DFT results

Compound & System & Functional & Remark & Result \\
\hline
a free-standing (011) film of 4 cation layers cut from polar orthorhombic (Pca21) HfO2 & polar axis c, with 1 × (OH⁻ added on the positive face and H⁺ added on the negative face) per 37 Å² cell & r2SCAN+rVV10 & not checked against measurements & average bond length of 2-fold coordinated O at the negative polar surface 2.03 angstrom; average Bader charge of O bonded to 2 cations at the negative polar face -1.30 e; average bond length of 3-fold coordinated O at the negative polar surface 2.11 angstrom; average Bader charge of O bonded to 3 cations at the negative polar face -1.31 e; average cation–OH bond length for 2-fold coordinated OH on the negative polar surface 2.20 angstrom; ⟨q_Bader⟩ for OH coordinated by 2 cations on the negative polar face -0.71 e \\
vacuum-separated Hf0.5Zr0.5O2 (112) slab containing 16 cation planes and constructed from the tetragonal structure (space group P42/nmc) & Miller indices referred to a 3.6 × 3.6 × 5.2 Å cell, alternating Hf and Zr planes, clean surface & r2SCAN+rVV10 & not checked against measurements; it may have no barrier to the lower form; only metastable & average bond length of 2-fold coordinated surface O 2.02 angstrom; average Bader charge of 2-fold coordinated surface O -1.25 e; average bond length of 3-fold coordinated surface O 2.11 angstrom; average Bader charge of 3-fold coordinated surface O -1.31 e \\
free-standing ZrO2 slab (parent phase: monoclinic P21/c, orientation: (110), cation layers: 8) & εxx = εyy = +3%, clean slab & r2SCAN+rVV10 & not checked against measurements & average bond length of 2-fold coordinated surface O 2.00 angstrom; average Bader charge of 2-fold coordinated surface O -1.25 e; average bond length of 3-fold coordinated surface O 2.14 angstrom; average Bader charge of 3-fold coordinated surface O -1.32 e \\
a free-standing (112) film of 6 cation layers cut from anatase (I41/amd) TiO2 & with 2 H2O taken up on each face per 29 Å² cell & r2SCAN+rVV10 & not checked against measurements & average bond length of 2-fold coordinated surface O 1.88 angstrom; average Bader charge of 2-fold coordinated surface O -1.15 e; average bond length of 3-fold coordinated surface O 1.95 angstrom; average Bader charge of 3-fold coordinated surface O -1.16 e; mean metal–ligand bond length of surface H2O species attached to 1 metal centre 2.20 angstrom; avg. H2O Bader charge (at the surface, bound to 1 cation) 0.01 e \\